Calculated properties

Calculations on TiHfS₂Se₂ in P2/m with WC yield an electronic density of states near the Fermi level (within about 0.2 eV) of 0.120 states/eV per atom. With PBEsol, we obtain for L11 NiCu in R-3m (remark: doubtful) an electronic density of states near the Fermi level (within about 0.2 eV) of 0.837 states/eV per atom and a spin polarization ratio near the Fermi energy of -21.68 %. Calculations on a (100)-oriented Al₂ScLaO₆ surface in Imm2 (10.6 Å film) with PBEsol (remark: doubtful: the cells may differ in a second way, such as a distortion that only some of them made, so their differences needn't come from the stated change) yield a valence band maximum below the vacuum level of 5.64 eV. With optB88-vdW, we obtain for Nb substituting for Ta in TaWS4 in P-6m2 (1 in 4) an electronic density of states near the Fermi level (within about 0.4 eV) of 0.358 states/eV per atom. Calculations on Co substituting for Pt in Ir6Pt in Immm (25% Co) with PBEsol yield a lattice parameter a of 2.710 Å, a unit-cell edge length b of 3.827 Å, a unit cell dimension c of 18.95 Å, an average distance from the dopant site to its 12 nearest neighbors of 2.688 Å and a relative change in volume per atom of -1.031 %. Calculations on a two-dimensional crystal of CdI2-type hafnium disulfide (2 layers) with LDA yield a valence band maximum below the vacuum level of 6.47 eV. With PET-OMat-S (machine-learned potential), we obtain for a (11-20)-oriented MoWSb₂ surface in P-6m2 (5.4 Å film) an E_surf of 0.49 J/m2. With PBE+D3(BJ), we obtain for AlKTe₂ in I4/mcm a V/N of 31.1 Å³/atom. With rev-vdW-DF2, we obtain for a neutral Mo vacancy defect (v_Mo) (site 2 of 2) in Mo₂W₂SeTe₇ in P3m1 (36-atom cell, from the pure elements) a defect formation enthalpy ΔH_f of 3.35 eV. Calculations on CdRb₂I₃Cl in Immm with PBE yield an electron effective mass of 0.43 mₑ. Calculations on the (11-20) surface of PdGa2Al2Ge in R3m (8.6 Å film) with PBEsol yield a mean distance to the closest neighbouring atom of 2.528 Å, an extent of the slab's atomic coordinates along the surface normal of 7.133 Å and a minimum atomic pair distance r_min of 2.484 Å. Calculations on substitutional B on the C site (B_C) in TiHfC₂ in R-3m (1 in 14) with r2SCAN yield an electronic density of states near the Fermi level (within about 0.4 eV) of 0.162 states/eV per atom. Calculations on the (001) surface of AlCu in C2/m (13.0 Å film) with rVV10 yield an electronic density of states near the Fermi level (within about 0.2 eV) of 0.265 states/eV per atom. Calculations on 4H hexagonal silver with PBEsol yield an electronic density of states near the Fermi level (within about 0.2 eV) of 0.264 states/eV per atom and a ⟨v_F⟩ of 13.94 10⁵ m/s. Calculations on a (11-20)-oriented TaSiC₂ surface in R3m (6.4 Å film) with PBEsol yield a calculated VBM–CBM gap of 0.15 eV. Calculations on substitutional Cl on the C site (Cl_C) (next to 6 Ti) in WTi₇C₄ in R3m (1 in 8) with PBEsol yield an electronic density of states near the Fermi level (within about 0.4 eV) of 0.753 states/eV per atom.